First-principles data

Task: estimate the rev-vdW-DF2 result for an ultrathin sheet of CdSnI₃Br (Cm) (1 layer).
Answer: E_f -0.81 eV per atom

Q: What does SevenNet-l3i5 (machine-learned potential) give for tetragonal iron monotelluride (remark: doubtful: it includes the strain energy of another functional's geometry)?
A: The E_f is -0.10 eV per atom.